Simulation summary

When Au2Pd3Mn (Cmmm) is calculated with r²SCAN, the average Bader volume per Mn atom is 11.0 Å^3, the average Bader volume per Pd atom is 16.0 Å^3 and the average Bader volume per Au atom is 17.7 Å^3.
When LiNp2F8 (C2/m) is calculated with r2SCAN+U, the average Bader volume per Li atom is 3.6 Å^3, the average Bader volume per Np atom is 16.5 Å^3 and the average Bader volume per F atom is 15.1 Å^3.
When Np2NaRb3Se6 (C2/m) is calculated with r2SCAN+rVV10, the average Bader volume per Rb atom is 28.6 Å^3, the average Bader volume per Na atom is 9.9 Å^3, the average Bader volume per Np atom is 20.6 Å^3 and the average Bader volume per Se atom is 39.2 Å^3.
When Rh3Ni (Pmmm) is calculated with r²SCAN, the average Bader volume per Ni atom is 10.5 Å^3 and the average Bader volume per Rh atom is 13.9 Å^3.
We ran r²SCAN on Ti3Fe2Ni (P4/mmm) and found that its average Bader volume per Ti atom is 10.0 Å^3, its average Bader volume per Fe atom is 16.5 Å^3 and its average Bader volume per Ni atom is 16.7 Å^3.
When Cu2CeBa2Te5 (C2/m) is calculated with r2SCAN+rVV10, the average Bader volume per Ba atom is 28.0 Å^3, the average Bader volume per Ce atom is 21.4 Å^3, the average Bader volume per Cu atom is 16.2 Å^3 and the average Bader volume per Te atom is 40.6 Å^3.
When Sr2CaLaIr (P4/mmm) is calculated with r²SCAN, the average Bader volume per Sr atom is 26.4 Å^3, the average Bader volume per Ca atom is 62.4 Å^3, the average Bader volume per La atom is 39.1 Å^3 and the average Bader volume per Ir atom is 48.1 Å^3.
When SnAu6Ca2 (P-3m1) is calculated with r²SCAN, the average Bader volume per Ca atom is 13.8 Å^3, the average Bader volume per Au atom is 24.6 Å^3 and the average Bader volume per Sn atom is 19.5 Å^3.